[rev-vdW-DF2] bare RuO2(110), ordered monolayer of the sulfonic acid C4H10O3S (R-SO3H → RSO3* + H*, R = butyl, H* on a surface anion), 2.55 molecules per nm², 1 per cell (remark: r2SCAN+rVV10's magnetism here may be an artefact; without spin, though the layer may be magnetic): number of gauche torsions along the tails, N_g = 0 per cell, average number of bonds formed with the substrate = 2 per molecule, mean d(O_mol–Ru_surf) = 2.12 Å
[rev-vdW-DF2] bare AlN(10-10) surface, ordered monolayer of the carboxylic acid C12H24O2 (R-COOH → RCOO* + H*, R = undecyl, H* on a surface anion), 2.59 molecules/nm², 2 per cell: number of gauche torsions along the tails, N_g = 0 per cell, average number of bonds formed with the substrate = 2 per molecule, mean d(O_mol–Al_surf) = 1.88 Å
[rev-vdW-DF2] pristine (0001) facet of Ru, ordered monolayer of the phosphonic acid C10H6F17O3P (R-PO(OH)2 → RPO3H* + ½ H2, R = 1H,1H,2H,2H-perfluorodecyl), 3.17 molecules/nm², 2 per cell: number of gauche torsions along the tails, N_g = 0 per cell, average number of bonds formed with the substrate = 3 per molecule, mean d(O_mol–Ru_surf) = 2.24 Å
[rev-vdW-DF2] 4H-polytype SiC(0001) with every topmost Si atom bearing one OH, ordered monolayer of the aminosilane C15H35NOSi (O-H* + R-SiMe2(NMe2) → O-SiMe2R* + HNMe2, R = 11-hydroxyundecyl), 2.04 molecules/nm², 1 per cell (remark: on the hexagonally stacked one of this polytype's two terraces; the reference surface relaxed to a lower form): number of gauche torsions along the tails, N_g = 0 per cell, average number of bonds formed with the substrate = 1 per molecule, adsorbate–substrate bond distance r(Si–O) = 1.68 Å